Computed values

trigonal PbCdTe2 in P3m1 / PBEsol / minimum optical phonon frequency ω_min at the Γ point (imaginary modes negative) 13.03 cm-1
trigonal Ti3S3Se2Te in P3m1 / r2SCAN+D3(BJ) / volume 21.4 Å³/atom
L10 FePd in P4/mmm, spins 120° spiral / PBEsol / average nearest-neighbor distance 2.644 Å
cubic PdPt3Ge8 in Pm-3m / r2SCAN / volume 18.2 Å³/atom